First-principles data

## Te-doped AlP (F-43m, 3.8×10²⁰ cm⁻³, 1.56% of P sites substituted), periodic array of neutral dopants, at the undoped r2SCAN lattice, no spin-orbit coupling
r2SCAN results
remark: not checked against measurements
Fermi level above the conduction band edge (undoped host with as many electrons in rigid bands): 0.234 eV
density of states at the Fermi level (undoped host with as many electrons in rigid bands): 2.7e+21 per eV per cm³